Calculated properties

1. N_O near the a-SiO₂/a-InGaZnO₄ interface, layer: amorphous InGaZnO₄, distance from interface 1: 3.0 Å, bonded atoms: 1 Ga + 1 In + 2 Zn: HSE (remark: one site in one model; this method missed its lab check) isotropic HFCC (14N) of the atom with the largest spin population, charge state 0 27.9 MHz